Simulation summary

Within r2SCAN+rVV10, Ba2Pd5Bi3 in Ibam, #72 is found to have an average Bader volume of Ba of 26.3 Å³, an average Bader volume of Pd of 22.8 Å³ and an average Bader volume of Bi of 26.7 Å³.

Within r2SCAN+rVV10, La6AuSe5 in C2/m is found to have a plasma energy of 2.08 eV, an RMS Fermi velocity of 2.98 ×10⁵ m/s, a ρλ of 36.5 ×10⁻¹⁶ Ω m², a minimum plasma frequency of 1.84 eV, a highest plasma frequency ωp in any direction of 2.27 eV and a ρ × λ (best axis) of 30.9 ×10⁻¹⁶ Ω m².